H/Si(111) with one H atop every surface Si atom, recoil ejection of H from the surface, outermost H atom with 1 H-Si bond to the surface, recoil along the outward surface normal, 1.15 nm² cell, 0 K by DFT (r2SCAN) (remark: this method missed its lab check on differences between elements' cohesive energies) → frozen-atom removal energy (to take neutral H far away with every atom frozen) 3.51 eV